First-principles data

At the r²SCAN level, 121Sb Mössbauer spectroscopy of Li₈Sb₂Po (Immm) shows an isomer shift against InSb (Sb) of 1.97 mm/s, a quadrupole coupling (Sb) of 1.89 mm/s, a field gradient Vzz (Sb) of -4.31 ×10²¹ V/m² and a field gradient's asymmetry (Sb) of 0.83. According to r²SCAN, 121Sb Mössbauer spectroscopy of PtSbSe (P3m1) has an isomer shift against InSb (Sb) of -1.92 mm/s, a quadrupole coupling (Sb) of -3.41 mm/s, a field gradient Vzz (Sb) of 7.77 ×10²¹ V/m² and a field gradient's asymmetry (Sb) of 0.00. According to r²SCAN, 121Sb Mössbauer spectroscopy of PdPtSb (P4/nmm) has an isomer shift against InSb (Sb) of 0.66 mm/s, a quadrupole coupling (Sb) of 4.72 mm/s, a field gradient Vzz (Sb) of -10.8 ×10²¹ V/m² and a field gradient's asymmetry (Sb) of 0.00. According to r²SCAN, 121Sb Mössbauer spectroscopy of V₂Sb (I4/mmm) has an isomer shift against InSb (Sb) of 1.76 mm/s, a quadrupole coupling (Sb) of 4.25 mm/s, a field gradient Vzz (Sb) of -9.69 ×10²¹ V/m² and a field gradient's asymmetry (Sb) of 0.00. At the r²SCAN level, 121Sb Mössbauer spectroscopy of Rh₄SbAs₃ (Pm) shows an isomer shift against InSb (Sb) of 1.08 mm/s, a quadrupole coupling (Sb) of 6.09 mm/s, a field gradient Vzz (Sb) of -13.9 ×10²¹ V/m² and a field gradient's asymmetry (Sb) of 0.67. At the r2SCAN+rVV10 level, 121Sb Mössbauer spectroscopy of HgBiSb (I4mm) shows an isomer shift against InSb (Sb) of -3.04 mm/s, a quadrupole coupling (Sb) of 3.32 mm/s, a field gradient Vzz (Sb) of -7.58 ×10²¹ V/m² and a field gradient's asymmetry (Sb) of 0.00. At the r²SCAN level, 121Sb Mössbauer spectroscopy of Li₂SrAg₂Sb₂ (R3̄m) shows an isomer shift against InSb (Sb) of 1.60 mm/s, a quadrupole coupling (Sb) of 3.91 mm/s, a field gradient Vzz (Sb) of -8.91 ×10²¹ V/m² and a field gradient's asymmetry (Sb) of 0.00. According to r²SCAN, the 121Sb Mössbauer spectrum of MgZrPd2Sb2 (I-42d) has an isomer shift against InSb (Sb) of 1.88 mm/s, a quadrupole coupling (Sb) of 3.46 mm/s, a field gradient Vzz (Sb) of -7.88 ×10²¹ V/m² and a field gradient's asymmetry (Sb) of 0.78. According to r2SCAN+rVV10, 121Sb Mössbauer spectroscopy of Rb₂LiSbS₄ (Fddd) has an isomer shift against InSb (Sb) of 3.19 mm/s, a quadrupole coupling (Sb) of -0.90 mm/s, a field gradient Vzz (Sb) of 2.05 ×10²¹ V/m² and a field gradient's asymmetry (Sb) of 0.95. At the r²SCAN level, 121Sb Mössbauer spectroscopy of FrSbF₆ (R3̄) shows an isomer shift against InSb (Sb) of 9.95 mm/s, a quadrupole coupling (Sb) of 0.51 mm/s, a field gradient Vzz (Sb) of -1.17 ×10²¹ V/m² and a field gradient's asymmetry (Sb) of 0.00. At the r²SCAN level, the 121Sb Mössbauer spectrum of Sc5SbAs4 (I4/m) shows an isomer shift against InSb (Sb) of 1.20 mm/s, a quadrupole coupling (Sb) of 1.70 mm/s, a field gradient Vzz (Sb) of -3.88 ×10²¹ V/m² and a field gradient's asymmetry (Sb) of 0.00. At the r²SCAN level, 121Sb Mössbauer spectroscopy of BaPd₂SnSb (P4/nmm) shows an isomer shift against InSb (Sb) of 0.93 mm/s, a quadrupole coupling (Sb) of -2.69 mm/s, a field gradient Vzz (Sb) of 6.13 ×10²¹ V/m² and a field gradient's asymmetry (Sb) of 0.00.